First-principles data

* Ta2Si in I4/mcm, W-for-Si substitution (W_Si), substituted fraction x = 1/8: HSE03 D(E) averaged from about 0.4 eV below to about 0.4 eV above E_F 0.549 states/eV per atom
* Ti2FeCoSb2 in I-42d, (110) surface, 8.3 Å film: PBEsol mean nearest-neighbour distance 2.386 Å, film thickness measured between the outermost atomic centers 6.482 Å, minimum atomic pair distance r_min 2.281 Å
* V3Ru5 in Pbam: PBEsol Debye temperature from elastic constants 490.0 K
* BiSb3Te6(010) slab in P21/m, 4.3 Å slab: HISS EA 3.90 eV
* Sr4STe2Se in Cmmm: HSE06 average volume per atom 33.6 Å³/atom
* SiC2N4 in Pn-3m, Co substituting for C, 1 in 16: HSE06 (remark: doubtful) calculated largest energy gap near the Fermi level 2.041 eV
* Nb2Pd(100) slab in Fmmm, 7.2 Å slab: PBEsol D(E) averaged from about 0.2 eV below to about 0.2 eV above E_F 1.063 states/eV per atom
* K3LaF6(010) slab in C2/m, 6.7 Å slab: HISS+SOC (remark: doubtful: it includes the strain energy of another functional's geometry) specific surface energy 0.24 J/m²
* ScZr9In2 in P4/mmm: MS0 D(E) averaged from about 0.4 eV below to about 0.4 eV above E_F 1.068 states/eV per atom
* cubic CaSiO3 perovskite in Pm-3m, Rh substituting for Si, 1 in 8: r²SCAN substitutional energy 7.78 eV
* Sn5O6 in P21/c, N-for-O substitution (N_O) (site 3 of 3), 4.17% N-doped: HSE12s (remark: doubtful: a hybrid seldom loses a moment, so this one has probably kept a false state from its start) calculated largest energy gap near the Fermi level 1.657 eV, calculated highest occupied to lowest unoccupied eigenvalue gap 0.000 eV, total magnetization of the cell 0.000 Bohr magnetons, maximum spin magnetic moment on a single atom 0.000 Bohr magnetons
* orthorhombic BeSiN2 in Pna21, (010) surface, 14.4 Å film: PBEsol valence band maximum below the vacuum level 6.42 eV
* Ti4CrGe3 in I4/mcm: r²SCAN D(E) averaged from about 0.4 eV below to about 0.4 eV above E_F 0.715 states/eV per atom, Voigt–Reuss–Hill shear modulus 86.34 GPa, isotropic Young's modulus in the Voigt–Reuss–Hill (VRH) scheme 219.1 GPa, stiffness matrix element C11 306.9 GPa, stiffness matrix element C12 110.6 GPa, stiffness matrix element C13 70.22 GPa
* WPd12Sn3 in P4/mmm: PBEsol D(E) averaged from about 0.4 eV below to about 0.4 eV above E_F 0.502 states/eV per atom, Voigt–Reuss–Hill shear modulus 74.09 GPa, isotropic Young's modulus in the Voigt–Reuss–Hill (VRH) scheme 196.9 GPa, stiffness matrix element C11 274.2 GPa, stiffness matrix element C12 156.6 GPa, stiffness matrix element C13 150.3 GPa
* TaNbVW9 in Imm2: HSE06 formation energy from the elements -0.08 eV per atom
* GaAl6Sb7 in R3m, neutral vacant Sb site (Va_Sb) (site 2 of 7), 42-atom simulation cell: HISS (remark: doubtful) calculated largest energy gap near the Fermi level 0.303 eV, total magnetization of the cell 0.500 Bohr magnetons, maximum spin magnetic moment on a single atom 0.078 Bohr magnetons